| Crystal | Space group | System | Method | Remark | Result |
|---|---|---|---|---|---|
| amorphous In-Ga-Zn oxide (In:Ga:Zn = 5:1:3) | - | O atom (neighbours Ga at 1.86 Å (which has 4 O), Zn at 1.99 Å (3 O), Zn at 2.13 Å (4 O), In at 2.20 Å (5 O); 2.46 Å from the defect) at an O vacancy holding one H (charge 0; as H on metal; the missing O was bonded to 2 In and 2 Zn; nearest metals Zn at 2.0 Å, In at 2.1 Å, In at 2.1 Å, Zn at 3.2 Å and Zn at 3.5 Å) | LAK on r2SCAN geometries | not checked against measurements; a learned potential made the glass; it may ionize in a larger cell; this form is never the stable one in HSE06 | isotropic ¹⁷O hyperfine constant a_iso -45.4 MHz; ¹⁷O hyperfine principal value (smallest in magnitude) -37.1 MHz; ¹⁷O hyperfine coupling Ayy (intermediate-magnitude principal value) -37.4 MHz; largest-magnitude ¹⁷O A-tensor principal component -61.6 MHz |
| zincblende Si₀.₅Ge₀.₅ | F4̄3m | Cr at an interstitial site (Crᵢ), an ordered alloy, charge +1, spin 5/2, about Td symmetry, nucleus: Si with 4 Ge at 2.40 Å, 4.62 Å from the atom with the most spin, mean of 12 alike | r2SCAN on HSE06 geometries | - | net unpaired spin inside the atomic Voronoi polyhedron 0.008 electrons |
| gaseous dmap | - | name: 1-dimethylamino-2-propoxyl radical | binary-encounter-Bethe (BEB) theory on G0W0 levels//ωB97X-D3(BJ) | not checked against measurements | electron-impact ionisation rate coefficient for Maxwellian electrons at kT = 2 eV 4.4e-16 m³/s; electron-impact ionisation rate coefficient for Maxwellian electrons at kT = 3 eV 3.4e-15 m³/s; electron-impact ionisation rate coefficient for Maxwellian electrons at kT = 5 eV 2.2e-14 m³/s; electron-impact ionisation rate coefficient for Maxwellian electrons at kT = 10 eV 1.2e-13 m³/s |
| hexagonal VN | P6̄m2 | Ir dopant on a N site (Ir(N)) | RPBE on r2SCAN geometries | not checked against measurements; may not be converged with the cell's size | solution energy of Ir relative to bulk Ir and N₂ 8.88 eV |
| α-cristobalite SiO2(101) with 4.9 single silanols per nm² | - | band of the bend of OH bonded to Si (the higher in wavenumber of 2 such; one mode per cell) at the reacting site before the step O-Ru(C5H5)* + H2O + H2O → O-Ru(OH)* + CpH + H2O (earlier: RuCp2 binds at O-H and loses Cp as CpH), 1.6 nm² cell | DFT-PBEsol | not checked against measurements | IR band intensity per simulation cell (electric field along the surface normal) 34 km/mol |
| aqueous conversion of [Ge(C4H5O5)(OH)3] (tetrahedral, singlet, ligand bound by 1 alcohol O, protonated at carboxyl O ×2) to [Ge(C4H4O5)(OH)2(H2O)2] (octahedral, singlet, ligand bound by 1 alcohol O and 1 carboxyl O, protonated at carboxyl O) | - | balanced by liquid water; ligand, in any protonation state: L-malate | PBE0-D3(BJ)/SMD//B3LYP-D4 with no outer waters | not checked against measurements | standard-state Gibbs free energy change (25 °C) 20.2 kJ/mol |
| 4H-SiC | P63mc | P on C's site next to Ti on Si's site, 4H polytype, charge 0, spin 1/2, on the quasi-cubic site of C and the quasi-cubic site of Si, about Cs symmetry, nucleus: Si with 3 C at 1.86 to 1.87 Å and 1 P at 2.15 Å, 3.76 Å from the atom with the most spin, mean of 2 alike | PBEsol on HSE06 geometries | not fully relaxed; the isotropic part lacks core polarization | Fermi-contact hyperfine coupling a for silicon-29 -22.4 MHz; silicon-29 dipolar hyperfine coupling constant (A∥ − A_iso)/2 -1.39 MHz |
| Ni | Fm-3m | free-standing 0.48 nm diameter [100] nanowire, 6 atoms per repeat, 300 K, current along the wire | RPBE on rescaled PBEsol geometries | not checked against measurements | ballistic conductance at -0.2 eV relative to the Fermi level 3.32 G₀; ballistic conductance at -0.1 eV relative to the Fermi level 3.00 G₀; ballistic conductance at +0.1 eV relative to the Fermi level 3.35 G₀; ballistic conductance at +0.2 eV relative to the Fermi level 3.94 G₀ |
| AlH(CH₃)₂ on Al-terminated RuAl(100) with 13.0 F atoms per nm² preadsorbed | - | in-plane cell area 1.07 nm² | RPBE//rev-vdW-DF2 | the same calculation in rev-vdW-DF2 missed its lab check on clean surfaces; the surface itself rearranges; it binds differently on the clean surface | adsorption energy relative to that on the clean surface (positive = destabilized) 0.52 eV |
| dangling bond on an N atom bonded to two Al and one Ga, near Si₃N₄/polar-Al₀.₂₅Ga₀.₇₅N interfaces | - | 0.8 Å into the Al0.25Ga0.75N from interface 2, the N face, (000-1), of Al0.25Ga0.75N against Si3N4, total charge 0, reaction: N-H → bare N + H on a nearby anion | DFT-HSE06 | one path at one site in one model; not checked against measurements | activation barrier in the forward direction 0.88 eV; reverse reaction barrier 0.81 eV; reaction energy, ΔE 0.07 eV |
| 2×1 reconstruction of the clean Ge(001) surface | - | reaction H2Se(g) → SeH* + H* (dissociative adsorption) at neighbouring atoms of two dimers in one row (bare Ge and bare Ge), A = 2.56 nm² per surface cell | r2SCAN+rVV10 | - | d(Se-Ge) of the new bond, product 2.40 Å; d(H-Ge) of the new bond, product 1.53 Å |
| elementary step CH₃NC(CH₃)NCH* + O* → CH₃NC(CH₃)NC* + OH* on Co(0001) | - | - | harmonic transition-state theory on rev-vdW-DF2 | this method missed its lab check on barriers | base-10 logarithm of the per-site forward rate constant in s⁻¹ at 200 °C and unit coverages 0.6; base-10 logarithm of the per-site forward rate constant in s⁻¹ at 300 °C and unit coverages 2.8; base-10 logarithm of the per-site forward rate constant in s⁻¹ at 400 °C and unit coverages 4.4; log10 of the reverse rate coefficient in s⁻¹ per surface site at 300 °C, for unit coverages of the reacting species 3.3 |
| CHOH* dissociation into CH* and OH* on the Hf/N-terminated HfN(100) surface | - | - | r2SCAN+rVV10//rev-vdW-DF2 | the same calculation in rev-vdW-DF2 missed its lab check | reaction barrier measured from the adsorbed reactant 0.39 eV |
| O/GaAs(110) with 0.7 O atoms nm⁻² adsorbed on the originally clean surface | - | surface area of 1.35 nm² per cell | RPBE//r2SCAN+rVV10 | a rebuilt layer, which a real surface needn't reach; r2SCAN+rVV10 missed its lab check on level shifts | E_vac(modified) − E_vac(unmodified), each relative to the potential deep in the slab -0.02 eV |
| monoclinic ZrO₂ | P2₁/c | Ba dopant on a Zr site (Ba(Zr)) | DFT-r2SCAN | - | Δr(Ba) from the lattice site, q = +2 0.71 Å |
| Si(100)-(2×1) with 0.5 ML NH₂ and 0.5 ML H (one of each on every dimer, NH₂ all on one side of the row) | - | band of the antisymmetric N-H stretch of NH2 bonded to Hf and Si (one mode per cell) at the reacting site after the step N-H* + HfCl4 → N-HfCl3* + HCl, in-plane cell area of 1.2 nm² | r2SCAN+rVV10 | not checked against measurements; the product may have lower forms | IR band intensity per simulation cell (electric field along the surface normal) 0.4 km/mol |
| InN | - | W dopant on an In site (W(In)), q = +3, n_def = 1 × 10²⁰ cm⁻³, no scattering by free carriers | HSE06 (partly with r2SCAN force constants) + T-matrix and Boltzmann transport | the same calculation in r2SCAN missed its lab check on dopants that give free carriers; the defect's scattering is probably a little low; from a small supercell, whose images affect the defect strongly | mode-averaged phonon-defect scattering rate at 0.5 THz with only the interatomic force constants (IFCs) perturbed 0.018 ns⁻¹; mode-averaged phonon-defect scattering rate at 1 THz with only the interatomic force constants (IFCs) perturbed 0.32 ns⁻¹; mode-averaged phonon-defect scattering rate at 1.5 THz with only the interatomic force constants (IFCs) perturbed 2.0 ns⁻¹; mode-averaged phonon-defect scattering rate at 2 THz with only the interatomic force constants (IFCs) perturbed 8.2 ns⁻¹; mode-averaged phonon-defect scattering rate at 3 THz with only the interatomic force constants (IFCs) perturbed 70 ns⁻¹; mode-averaged phonon-defect scattering rate at 4 THz with only the interatomic force constants (IFCs) perturbed 88 ns⁻¹ |
| clean (101) facet of anatase-phase TiO₂ | - | ordered monolayer of the phosphonic acid C12H24F3O3P (R-PO(OH)2 → RPO3H* + H*, R = 12,12,12-trifluorododecyl, H* on a surface anion), 3.45 × 10¹⁴ molecules/cm², 2 per cell | rev-vdW-DF2 | - | number of gauche defects in the chains 0 per cell; number of adsorbate–surface bonds averaged over the molecules 1.5 per molecule; average O(molecule)–Ti(surface) bond distance 2.00 Å |
| gas-phase formation of SiH₂F₂ and SiH₃F from SiHF₃ and SiH₄ via ligand exchange | - | - | ωB97X-D3(BJ) | - | Si–F bond distance (reacting bond, first reactant) 1.58 Å; Si–F Mayer bond order in the first reactant (reacting bond) 1.16; Hirshfeld charge q_Si in reactant 1 0.61 e; second reactant's reacting Si–H bond length 1.48 Å; MBO of the reacting Si–H bond in reactant 2 0.96; Hirshfeld charge of the silicon atom in the second reactant 0.29 e |
| Re diffusion along the coincidence interface of Rh(111) with Al-terminated α-Al2O3(0001) | - | matched at 3:1 surface cells, rotated by 30°, Al2O3 strained by -2.2% and -2.2% | DFT-PBEsol | the same calculation in r2SCAN missed its lab check; an idealized interface; the cell's two interfaces act on each other across the thin layer | Q along [1̄01] (formation + migration) 3.99 eV; Q along [12̄1] (formation + migration) 3.99 eV |
| SiFI3 adsorbed on Si/Ti-terminated C54-TiSi2(131) (axes a < b < c) | - | - | rev-vdW-DF2 | this method missed its lab check on binding energies; an adsorbate has partly split; close to its periodic image, so may depend on the cell's size; some starts fell apart, so it may be short-lived | harmonic Gibbs free energy of adsorption at 10 Pa and 200 °C -1.34 eV; harmonic Gibbs free energy of adsorption at 10 Pa and 300 °C -1.08 eV; harmonic Gibbs free energy of adsorption at 10 Pa and 400 °C -0.82 eV |
| cubic Pt | Fm3̄m | Co replacing Pt at the coherent twin interface with (111) twin plane | DFT-r2SCAN | not checked against measurements; an electronic state is unsure | E_seg at the site nearest the fault plane, negative for binding 0.141 eV; ΔE_seg (most favorable site near the fault, negative = segregation favored) -0.023 eV |
| amorphous In-Ga-Zn-O (In:Ga:Zn = 1:1:2) | - | H atom (neighbours Zn at 1.67 Å (which has 3 O), Zn at 1.87 Å (4 O), Zn at 2.01 Å (3 O); nearest O at 2.46 and 2.55 Å) at an O vacancy with one H 2.1 Å away (charge -1; as H on metal; the missing O was bonded to 1 Ga and 3 Zn; the metals nearest to the vacant site are Ga at 1.5 Å, Zn at 1.7 Å, Zn at 1.8 Å, Zn at 2.0 Å and Zn at 3.3 Å) | DFT-r2SCAN | such values missed their lab check, which had only other elements; a learned potential made the glass; it may ionize in a larger cell; metals trap two of the electrons, and in HSE06 such forms are almost never as stable as charge +1 | C_Q (e²qQ/h) of ²H 0.032 MHz; quadrupolar asymmetry 0.71 |
| OsAl | Pm-3m | Cd migration by the vacancy mechanism, on Al's site, paired with a vacancy of Al | DFT-r2SCAN | not checked against measurements; in the lowest pair an atom of Os has filled the Al vacancy and left its own site empty | solute–vacancy binding energy (positive = attractive) 0.78 eV |